Computed values

ScMnPd6 (space group P4/mmm), Mn-site Cu (CuMn), substituted fraction x = 1/4 by r²SCAN => substitutional energy 1.32 eV
MnCo2Ge (space group Fm-3m), Ga substituting for Mn, 1 in 8 by SevenNet-l3i5 (machine-learned potential) => substitutional energy 0.53 eV